DFT results

We ran HSE on rhodium substituting for germanium in rutile GeO2 (P42/mnm, #136) (charge +1, spin 1, about D2h symmetry) and found that its integrated spin density summed over all Ge sites is -0.01 electrons, its integrated spin density summed over all O sites is 0.93 electrons and its integrated spin density summed over all Rh sites is 1.09 electrons.
When a defect pair of germanium substituting for zirconium and lanthanum substituting for zirconium in monoclinic ZrO2 (charge 0, spin 1/2, about C1 symmetry) is calculated with r²SCAN on HSE06 geometries (remark: a lower, rearranged state exists), the integrated spin density summed over all Ge sites is 0.00 electrons, the integrated spin density summed over all La sites is 0.01 electrons, the integrated spin density summed over all O sites is 1.02 electrons and the integrated spin density summed over all Zr sites is -0.03 electrons.
When manganese substituting for silicon in zinc-blende Si0.5Ge0.5 (an ordered alloy, charge +1, spin 1, about Td symmetry) is calculated with DD-PBE0 on HSE06 geometries (remark: may be spin-contaminated), the integrated spin density summed over all Ge sites is -1.22 electrons, the integrated spin density summed over all Mn sites is 3.81 electrons and the integrated spin density summed over all Si sites is -0.59 electrons.
We ran HSE on a defect pair of germanium substituting for lanthanum and the oxygen self-interstitial in hexagonal La2O3 (P-3m1, #164) (charge +2, spin 1/2, about C1 symmetry) and found that its integrated spin density summed over all Ge sites is 0.00 electrons, its integrated spin density summed over all La sites is 0.00 electrons and its integrated spin density summed over all O sites is 1.00 electrons.